Simulation summary

* freestanding (011)-oriented HfO2 thin film 4 cation layers thick, cut from the ferroelectric orthorhombic Pca2_1 phase, polar c axis, bare surfaces: HSE06 on r²SCAN+rVV10 geometries (remark: not checked against measurements) parent bulk phase energy with the monoclinic (P21/c) bulk set to zero 72.4 meV per cation
* vacuum-separated ZrO2 (101) slab containing 2 cation planes and constructed from the tetragonal structure (space group P42/nmc), Miller indices refer to a 3.6 × 3.6 × 5.2 Å cell, 4 O per 45 Å² cell on each surface replaced by 2 F each: PBEsol on r²SCAN+rVV10 geometries (remark: not checked against measurements) parent bulk phase energy with the monoclinic (P21/c) bulk set to zero 78.7 meV per cation